## gas-phase reaction Hf(CH3O)(MeCp)2(CH3) + Si(NH2)4 → Hf(CH3O)(MeCp)(CH3)(NH2) + Si(NH2)3(cyclo[C(CH3)CHCHCHCH]), second reactant: a molecular model of an amino group; surface modeled: silicon nitride
ωB97X-D3(BJ) results
remark: another of the model's groups binds in the highest saddle, which may lie too low
ΔS‡(298 K, 1 bar) relative to separated reactants on the singlet surface: -213.6 J/(mol K)
vibrational zero-point component of Δ‡H on the singlet PES referenced to the separated reactants: 11.0 kJ mol⁻¹

## reaction Ru(cymene)(chd)* → Ru(cymene)* + chd* on Ru(10-15), chd: 1,3-cyclohexadiene, cymene: p-cymene
harmonic transition-state theory on rev-vdW-DF2 results
remark: this method missed its lab check on barriers; an adsorbate's ring lies on the surface, and has nearly left its metal
log10 k$_{fwd}$ (s⁻¹) at 200 °C: 8.1
log10 k$_{fwd}$ (s⁻¹) at 300 °C: 9.1
log10 k$_{fwd}$ (s⁻¹) at 400 °C: 9.8
base-10 logarithm of the per-site reverse rate constant in s⁻¹ at 300 °C and unit coverages: 2.4

## Ir(111) with 0.25 ML of O in fcc hollows, (2×2), band of the bend of CH bonded to two C and Ru (mixed with the skeletal bend at CH bonded to two C and Ru; the 6th highest in wavenumber of 6 such; 5 modes per cell) at the reacting site after the step RuCp2 → Ru(C5H5)* + C5H5*, A$_{cell}$ = 1.0 nm²
r2SCAN+rVV10 results
remark: not checked against measurements; the product may have lower forms
infrared band strength per cell for out-of-plane polarisation: 24 km/mol

## bare W(110), band of the symmetric W-O stretch of O bonded to Mo and three W (one mode per cell) at the reacting site after the step MoO2Cl* → MoO2* + Cl* (earlier: MoO2Cl2 dissociates at its bond to Cl), 1.1 nm² cell
r2SCAN+rVV10 results
remark: not checked against measurements; other bonds also changed, which the equation doesn't show; the product may have lower forms
infrared band strength per cell for out-of-plane polarisation: 1.4 km/mol

## gaseous GaF2Br, name: bromodifluorogallium
binary-encounter-Bethe (BEB) theory on G0W0 levels//ωB97X-D3(BJ) results
remark: this method missed its lab check
maximum of the total ionization cross section σ$_{ion}$(E) for electron collisions: 8.52 Å²

## hydrogen-passivated germanium (111) surface, reaction Si2Cl6(g) + H* → SiCl3* + SiHCl3(g) (exchange with a surface group; the two bonds swap partners) at a surface Ge atom, lateral cell area of 1.25 nm²
transition-state theory on r2SCAN+rVV10 results
remark: not checked against measurements
log10 of the number of barrier crossings per second per free site from the gas at 1 Torr, 300 °C: -16.1
log10 of the number of barrier crossings per second per free site from the gas at 1 Torr, 400 °C: -13.6
log10 of the number of barrier crossings per second per free site from the gas at 1 Torr, 500 °C: -11.7
log10 k (s⁻¹) for barrier crossing from the adsorbed state, 300 °C: -6.4
log10 k (s⁻¹) for barrier crossing from the adsorbed state, 400 °C: -3.6
log10 k (s⁻¹) for barrier crossing from the adsorbed state, 500 °C: -1.5

## N on O's site near the interface of amorphous HfO2 on amorphous In3GaZn2O8, 0.5 Å into the amorphous In3GaZn2O8 from interface 1, at a site bonded to 1 Ga + 1 Hf + 1 Zn
HISS results
remark: one site in one model; shallow levels aren't counted; includes a wider rearrangement of the stack; a more oxidized form may be more stable
most stable defect charge state with the Fermi energy at the amorphous In$_{3}$GaZn$_{2}$O$_{8}$ valence-band edge: 5 e
stable charge q with the Fermi energy at the amorphous In$_{3}$GaZn$_{2}$O$_{8}$ conduction-band edge: -1 e

## decomposition of adsorbed Rh(CH$_{2}$CHCH$_{2}$)(CH$_{2}$CHCH) to adsorbed Rh(CH$_{2}$CHCH$_{2}$) and adsorbed CH$_{2}$CHCH on the Rh(100) surface
harmonic transition-state theory on r2SCAN+rVV10//rev-vdW-DF2 results
remark: the same calculation in rev-vdW-DF2 missed its lab check on barriers
log10 k$_{fwd}$ (s⁻¹) at 200 °C: 10.0
log10 k$_{fwd}$ (s⁻¹) at 300 °C: 10.5
log10 k$_{fwd}$ (s⁻¹) at 400 °C: 10.9
base-10 logarithm of the per-site reverse rate constant in s⁻¹ at 300 °C and unit coverages: 10.3

## Ta(CH$_{3}$)$_{3}$Cl$_{2}$ + HCOOH → Ta(HCOO)(CH$_{3}$)$_{2}$Cl$_{2}$ + CH$_{4}$ protolysis transition state in the gas phase, S = 0 pathway
ωB97X-D3(BJ) results
imaginary frequency ν‡ (absolute value): 730 1/cm
sum of Hirshfeld charges on the atoms of the first reactant: -0.07 e

## tetragonal ZrAl$_{3}$ (space group I4/mmm), brittle cleavage parallel to the (101) crystallographic plane, D0₂₃ structure, cleaved between planes 0.49 Å apart, Al-terminated on both sides
DFT (r2SCAN) results
bonds cut per unit area of the cleavage plane: 51.0 per nm²
P-wave modulus perpendicular to the plane: 227 GPa

## clean (100)-oriented TiN surface, O atom (in C4H10AlO; bonded to C and Al, and to Ti of the surface) of the adsorbed product of the step AlMe2(OiPr) → AlMe(OiPr)* + Me*, coverage = 0.86/nm2
RPBE ΔSCF on r2SCAN+rVV10 geometries results
remark: not checked against measurements; the program warned about the relaxation's electronic state; the product may have lower forms; the hole is probably overscreened in this small cell
core-level O 1s binding-energy shift (relative to O bonded to C and Al in gaseous AlMe2(OiPr), after adding the adsorbate-free surface's work function): -1.69 eV

## reaction 2 [AlH(CH3)2]2(g) + 1/3 [CuI]3(g) → CuAl(s) + 2 Al(CH3)3(g) + Al(CH3)2I(g) + 2 H2(g)
CCSD(T) with measured sublimation enthalpies and rev-vdW-DF2's formation energy of the solid results
ΔH$_{rxn}$(298 K): 0.20 eV

## antipolar orthorhombic (Pbca) HfO2 with In on 6.25% of the cation sites and compensating vacancies on 1.56% of the O sites, clamped to the polar phase's (111) plane at +2% biaxial strain, in its own lowest orientation, one quasi-random Hf30In2O63 cell
DFT (r2SCAN) results
remark: not checked against measurements
film energy relative to the polar orthorhombic phase (Pca2_1) film: -7.9 meV per formula unit

## short-circuited capacitor of tetragonal P4mm PbZr$_{0.5}$Ti$_{0.5}$O$_{3}$(001) with Co-terminated CoAl(001) electrodes, 16 cation planes thick, ending in (Zr,Ti)O2 below and PbO above, ordered alloy, CsCl-type CoAl strained to fit the film, abrupt single-domain model, at the top electrode
PBEsol with a finer k-mesh on r2SCAN+rVV10 geometries results
remark: the same calculation in r2SCAN+rVV10 missed its lab check; sensitive to spin; a band edge is near the Fermi level in r2SCAN+rVV10, so carriers may spill into the film; includes any change in the interface's bonding
ferroelectric modulation of the electron barrier height (polarisation away from minus towards the electrode): 0.94 eV

## LaAlO$_{3}$ in non-crystalline form, reaction Al-O + CH3OH → Al-OCH3 + H-O of one molecule with one Al-O bond, at one 1.75 Å bond picked as typical, with the attacked Al bonded to 4 O, and the leaving O to 2 Al and 2 La at angles of 85°, 121° and 126° to the bond, at the transition state
r2SCAN+rVV10 results
remark: a learned potential made the glass; other bonds change too; the attacked bond doesn't fully break; a higher saddle may lie on the way
imaginary frequency (rest of the glass fixed): 151 1/cm
Al(attacked)–O(leaving) distance: 1.83 angstrom
distance between the attacked Al and the O of the molecule: 2.18 angstrom
distance of the transferred hydrogen atom from the molecule's oxygen atom: 1.98 angstrom
d(O_leaving–H_transferred): 0.97 angstrom

## MoO2Cl2 adsorbed on bare GaP(110), coverage 0.80 per nm², intact
ωB97M-V//r2SCAN+rVV10 results
remark: the same calculation in r2SCAN+rVV10 missed its lab check
E$_{slab}$+ads − E$_{slab}$ − E$_{ads}$,free: -1.51 eV

## hydroxylated α-cristobalite SiO$_{2}$(101) (single silanols, 4.9 OH/nm²), reaction O-SiF3* + H2O → O-SiF2(OH)* + HF (co-reactant's ligand exchange; following O-H* + SiF4 → O-SiF3* + HF; the grafted Si is bonded to one O of the surface), lateral cell size 1.63 nm²
r2SCAN+rVV10 results
ΔZPE (adsorbed reactants → transition state): -0.11 eV
ΔZPE (separated reactants → transition state): 0.00 eV
vibrational zero-point contribution to the adsorption energy ΔE$_{ads}$ in the pre-reaction complex: 0.11 eV
ΔE$_{ZPE}$ of reaction, separated products minus separated reactants: 0.01 eV

## gaseous WO2, name: tungsten dioxide
binary-encounter-Bethe (BEB) theory on G0W0 levels//ωB97X-D3(BJ) results
remark: not checked against measurements; spin-contaminated
maximum of the total ionization cross section σ$_{ion}$(E) for electron collisions: 8.22 Å²
electron energy at which the ionization cross section peaks: 80 eV

## diamond (C), Zr$_{\mathrm{C}}$, energetically preferred configuration in each charge state
DFT (r2SCAN) results
relaxation volume at charge +1, Fermi level at the top of the valence band: 16.2 Å3
relaxation volume for q = +1, E$_{F}$ at the CBM: 17.0 Å3
minimum dE_f/dε over defect orientations for biaxial tensile strain in the (001) plane, q = +1, E$_{F}$ at the VBM: -834 meV/%
(dE_f/dε_∥)_max over orientations, (001) biaxial strain, tension positive, q = +1, E$_{F}$ = E$_{VBM}$: -805 meV/%
lowest slope of formation energy vs. tensile strain among defect orientations, uniaxial stress along [110], charge +1, Fermi level at the valence band maximum: -571 meV/%
strain coefficient of the formation energy (tension positive) for uniaxial loading along [110] with free lateral relaxation, most positive over orientations, charge +1, Fermi level at E$_{V}$: -252 meV/%

## parallel bilayer of Bi2Se3 in AbCaB BcAbC stacking, stacking sequence read from the bottom up, capital letters denote anions
optB86b-vdW results
remark: not checked against measurements; sensitive to the choice of valence shells
energy relative to AbCaB CaBcA stacking: 132.55 meV per unit cell
interlayer spacing d (between the facing atomic planes): 3.588 angstrom

## dissociation of adsorbed CH$_{3}$CH$_{2}$CH$_{3}$ into adsorbed CH$_{3}$CH$_{2}$CH$_{2}$ and H on the Co/Si-terminated CoSi$_{2}$(110) surface
harmonic transition-state theory on optB88-vdW//rev-vdW-DF2 results
remark: the same calculation in rev-vdW-DF2 missed its lab check on barriers
log10 k$_{fwd}$ (s⁻¹) at 200 °C: 1.8
log10 k$_{fwd}$ (s⁻¹) at 300 °C: 3.5
log10 k$_{fwd}$ (s⁻¹) at 400 °C: 4.8
base-10 logarithm of the per-site reverse rate constant in s⁻¹ at 300 °C and unit coverages: 5.3
reactive sticking coefficient at 300 °C (log10): -8.0

## H/Ge(001)-(2×1), reaction Si3H8(g) + H* → SiH3* + Si2H6(g) (exchange with a surface group; the two bonds swap partners) at a surface Sn atom next to Ge, lateral cell area of 2.56 nm²
ωB97M-V//r2SCAN+rVV10 results
remark: not checked against measurements
barrier height referenced to the adsorbed state: 2.12 eV
apparent activation energy (TS relative to the separated reactants): 1.52 eV
reverse activation barrier measured from the adsorbed final state: 2.37 eV
ΔE‡_overall, largest rise from any state to a subsequent one, desorption step included: 2.12 eV

## zircon-type ZrSiO$_{4}$, F$_{\mathrm{O}}$-V$_{\mathrm{Zr}}$ pair, charge -1, atom: O with 1 O at 1.49 Å and 1 Si at 1.70 Å, 1.9 Å from the defect
HSE06 ΔSCF on r2SCAN geometries results
remark: such values missed their lab check
O 1s core-electron binding energy shift (ΔCEBE) relative to the pristine lattice: 1.97 eV

## otherwise clean GaAs(110) surface, reaction PH2* + H* → PH* + H2(g) (elimination from an adsorbed fragment; the group's H leaves with the other site's H, and its P atom bonds to that site) at two bonded surface atoms (Ga-PH2 and As-H), lateral cell area of 1.35 nm²
r2SCAN+rVV10 results
ΔZPE of reaction (to separated products): -0.14 eV

## rock-salt PbSe (space group Fm-3m), Er on Pb's site, with the pure elements as reservoirs
hybrid DFT (HSE06) results
remark: the guest's 4f shell is frozen; not checked against measurements
ΔH$_{f}$ (E$_{F}$ = E$_{VBM}$ + E$_{g}$/2): -3.75 eV
equilibrium charge state for a mid-gap Fermi level: 1 e
energy of formation for net charge +1 with the electron chemical potential at the VBM: -4.11 eV

## hexagonal MoSi$_{2}$ (space group P6$_{2}$22), C40, [1$\bar{1}$00](11$\bar{2}$1) shear, all other σ$_{ij}$ = 0
DFT (r2SCAN) results
remark: treated as a metal, though r2SCAN gives it a small gap
minimum acoustic wave modulus ρv_min² (17.5% shear strain): 49.2 GPa

## free pair of neutral lutetium and tantalum atoms, state: lowest found, energy reference: free atoms
scalar-relativistic PBE0 results
remark: not checked against measurements
interatomic potential energy U(r) at r = 0.9 Å: 429.7 eV
interatomic potential energy U(r) at r = 1 Å: 254.1 eV

## gaseous In(NH2), name: amidoindium
binary-encounter-Bethe (BEB) theory on Hartree-Fock orbitals with an ωB97M-V threshold results
remark: this method missed its lab check
maximum of the total ionization cross section σ$_{ion}$(E) for electron collisions: 7.46 Å²

## 3C-SiC (space group F-43m), Ti on C's site, charge +1, 1 unpaired electron, Ti relaxed off the site, like an interstitial beside a vacancy, no free-carrier scattering, 1e20 defects/cm³
r2SCAN + T-matrix and Boltzmann transport results
remark: this method missed its lab check on dopants that give free carriers; the defect's scattering is probably a little low; leaves out scattering by the defect's spin or reorientation; may not be converged in the phonon mesh
κ$_{ph}$ at T = 200 K: 279 W m⁻¹ K⁻¹
κ$_{ph}$ at T = 400 K: 150 W m⁻¹ K⁻¹
κ$_{ph}$ at T = 600 K: 108 W m⁻¹ K⁻¹

## hexagonal gallium(III) nitride, Tc replacing Ga, charge +1, spin 1/2, about Cs symmetry, nucleus: Ga with 4 N at 1.94 to 1.98 Å, 3.26 Å from the atom with the most spin
r2SCAN on HSE06 geometries results
⁶⁹Ga quadrupole coupling constant: 11.1 MHz
net spin within the atom's Voronoi cell: 0.008 electrons

## wurtzite AlN, Ca$_{\mathrm{Al}}$-Hf$_{\mathrm{Al}}$ pair, charge 0, atom: N with 2 Al at 1.85 Å, 1 Hf at 1.98 Å and 1 Ca at 2.23 Å, 2.0 Å from the defect
DFT (r2SCAN) results
N Bader charge q (ground state): -2.05 e
defect-induced change in the Bader charge on nitrogen: 0.35 e

## α-Al$_{2}$O$_{3}$ (0001) (hydroxylated, bridging OH: 15.3 nm⁻²), Ga atom (bonded to 3 Br, and to O of the surface) of intact adsorbed GaBr3, coverage = 0.73/nm2
r2SCAN ΔSCF on r2SCAN+rVV10 geometries results
remark: its lab check passed, but had no case like this; its calibration, in a metal, may not carry over
E$_{B}$(Ga 2p3/2) (adsorbate-free surface E$_{vac}$ = 0, calibrated to one experimental line): 1123.09 eV